SrRh3C (Pm-3m, no. 221) / r2SCAN / Im ε_inter at ħω = 3 eV: 11 / Im ε_inter at ħω = 5 eV: 4.3
Y2I2Cl (C2/m, no. 12) / r2SCAN+rVV10 / formation energy from the elements: -1.60 eV atom⁻¹
Cu2Sc2O5 (Pna21, no. 33) / r2SCAN / shear modulus: 67.8 GPa / E: 178 GPa / Poisson's ratio ν: 0.31 / mass per unit volume: 4.89 g cm⁻³ / bulk modulus: 155 GPa / universal anisotropy: 0.44
Ti5GaSb2 (I4/mcm, no. 140) / r2SCAN / magnitude of the Sb quadrupole coupling constant: 168 MHz / highest NQR transition frequency for Sb: 46.5 MHz
NaLaCr2O8 (I-4m2, no. 119) / r2SCAN shifted to the HSE06 gap / refractive index at 589 nm (E ⊥ c): 2.08 / c-axis refractive index at 589 nm: 2.22
Sr2PtAu3Sn4 (P-4m2, no. 115) / r2SCAN / formation energy from the elements: -0.63 eV atom⁻¹
CsHg2VBr8 (P-1, no. 2) / r2SCAN+rVV10 / mean combined spin moment of each V atom and the polarization it induces: 2 μ_B
Ta3CrGa2C2 (P3m1, no. 156) / r2SCAN / Fermi-level density of states: 0.36 per eV per atom